Computed values

compound  symmetry  system  method  remark  result
TaPdCu4  F-43m  Hf substituting for Ta, 1 in 4  r2SCAN+D3(BJ)  doubtful: the average over energy may be far from the value at the Fermi level itself, and can even change the other way  density of states within about 0.4 eV of the Fermi level 0.445 states/eV per atom
Ta3Nb8  C2/m  neutral Nb vacancy (next to 4 Nb and 4 Ta), 33-atom cell  r2SCAN+SOC  -  density of states within about 0.4 eV of the Fermi level 1.294 states/eV per atom
WTi2SiC4  Pm  P substituting for C (next to 1 Si, 2 Ti and 1 W), 1 in 16  PBEsol  -  density of states within about 0.4 eV of the Fermi level 0.364 states/eV per atom
MoZr4HfN6  Pm  neutral N vacancy (next to 1 Hf and 5 Zr), 24-atom supercell  HSE06  -  density of states within about 0.4 eV of the Fermi level 0.314 states/eV per atom
RuCo2Ni2Al5  Cm  Zn substituting for Co (14-fold site), 1 in 6  HSE06  -  density of states within about 0.4 eV of the Fermi level 0.197 states/eV per atom; spin polarisation near the Fermi level 17.50 %; net spin moment of the cell 6.338 μB; largest spin moment on one atom 1.516 μB
Ga2Cu4MnTi  P4/mmm  W substituting for Ti, 1 out of 4  PBEsol  -  density of states within about 0.4 eV of the Fermi level 0.397 states/eV per atom; spin polarisation near the Fermi level 3.18 %; net spin moment of the cell 15.73 μB; largest spin moment on one atom 3.523 μB
Heusler Ni2LiGe  -  neutral Ge vacancy, 32-atom supercell  MS-B86bl  -  density of states within about 0.4 eV of the Fermi level 0.579 states/eV per atom
La2Mg6Ge3  P-62m  -  HSE06  -  density of states within about 0.4 eV of the Fermi level 0.148 states/eV per atom